Computed values

Na2ZnSnSe4 in I-42m, no. 121; r²SCAN (remark: doubtful); static permittivity 7.7
Ag6In in C2/m, no. 12; HSE; density of states within about 0.4 eV of the Fermi level 0.241 states/eV per atom